{"compound": "Ca3Pd2Au7", "space_group": "#12", "method": "r2SCAN", "average DOS within approximately ±0.4 eV of the Fermi level [states/eV per atom]": 0.359}
{"compound": "Zr3RuRh2", "space_group": "#164", "method": "r2SCAN+D3(BJ)+SOC", "average DOS within approximately ±0.4 eV of the Fermi level [states/eV per atom]": 0.839}